Calculated properties

Ga2Ti2O7 in P21/c, Al_{Ga} defect, 1 in every 8 substituted; DFT (r2SCAN) (remark: doubtful: the cell isn't fully relaxed); energy of substitution: -3.0 eV
CsKSr2STe2 in Cm; BEEF-vdW; hole effective mass m_h* harmonically averaged over directions: 0.595 m₀
HgPtCl6 in C2/m, freestanding sheet, 1L; HSE06+D3; nearest-neighbor distance averaged over all atoms: 2.351 angstrom; vertical height h between the lowest and highest atoms: 3.255 angstrom; cell length a: 7.360 angstrom; b lattice parameter: 10.41 angstrom
(10-10) TiNi3Zn2 surface in P-3m1, slab thickness = 7.1 Å; HISS; electronic density of states near the Fermi level (within about 0.2 eV): 0.437 states/eV per atom